When the reaction Si-O + H2 → Si-H + H-O of one molecule with one Si-O bond in amorphous-phase Zn2SiO4 (at one 1.65 Å bond picked for a low product, with the attacked Si bonded to 4 O, and the leaving O to 1 Si and 2 Zn at angles of 91° and 111° to the bond, in the product) is calculated with r2SCAN+rVV10 (remark: a learned potential made the glass; other bonds change too; reducing the cations instead may be far more favourable), the separation between the Si under attack and the departing O is 3.15 Å, the r(Si_attacked–H_mol) for the molecule's attacking atom is 1.46 Å, the distance d(H–H) between the molecule's attacking atom and the atom being transferred is 2.09 Å and the distance of the transferred hydrogen atom from the leaving oxygen atom is 0.98 Å.

We ran r2SCAN+rVV10 on the reaction Si-O + HF → Si-F + H-O of one molecule with one Si-O bond in amorphous CaMgSi2O6 (at one 1.62 Å bond picked for a low transition state, with the attacked Si bonded to 4 O, and the leaving O to 1 Si and 2 Mg at angles of 110° and 120° to the bond, with the molecule beside it, before it reacts) (remark: a learned potential made the glass; other bonds change too) and found that its separation between the Si under attack and the departing O is 1.62 Å, its internuclear distance r between the attacked silicon and the fluorine of the attacking molecule is 2.86 Å, its F(molecule)–H(transferred) distance is 0.99 Å and its distance of the transferred hydrogen atom from the leaving oxygen atom is 2.43 Å.

When the reaction Si-O + HBr → Si-Br + H-O of one molecule with one Si-O bond in a-SiO2 (normal density, bond-switching model) (at a single Si–O bond (length 1.63 Å) picked for a low-lying product, the Si attacked having 4 O bonded and the O leaving having 2 Si, angled 133° to the bond, molecule beside it, pre-reaction) is calculated with r2SCAN+rVV10 (remark: the glass is a bond-switching model), the separation between the Si under attack and the departing O is 1.64 Å, the internuclear distance r between the attacked silicon and the bromine of the attacking molecule is 4.14 Å, the Br(molecule)–H(transferred) distance is 1.43 Å and the distance of the transferred hydrogen atom from the leaving oxygen atom is 1.99 Å.

When the reaction Si-O + CH3OH → Si-OCH3 + H-O of one molecule with one Si-O bond in OSG network (SiCOH) of composition Si22C22O33H66 with as many CH3 groups as silicon atoms (encounter complex before reaction at one bond chosen for a low-lying saddle point, originally 1.63 Å long, with target Si attached to 3 O and 1 C and departing O to 2 Si at 132° relative to the bond) is calculated with r2SCAN+rVV10 (remark: the glass is a bond-switching model), the separation between the Si under attack and the departing O is 1.64 Å, the internuclear distance r between the attacked silicon and the oxygen of the attacking molecule is 3.36 Å, the O(molecule)–H(transferred) distance is 0.97 Å and the distance of the transferred hydrogen atom from the leaving oxygen atom is 1.82 Å.

When the reaction Si-O + H2 → Si-H + H-O of one molecule with one Si-O bond in SiOₓ (amorphous, x = 1.75, cell formula Si40O70) (at one 1.65 Å bond picked for a low transition state, with the attacked Si bonded to 2 O and 2 Si, and the leaving O to 2 Si at an angle of 146° to the bond, with the molecule beside it, before it reacts) is calculated with r2SCAN+rVV10 (remark: the glass is a bond-switching model), the separation between the Si under attack and the departing O is 1.65 Å, the r(Si_attacked–H_mol) for the molecule's attacking atom is 4.32 Å, the distance d(H–H) between the molecule's attacking atom and the atom being transferred is 0.74 Å and the distance of the transferred hydrogen atom from the leaving oxygen atom is 3.46 Å.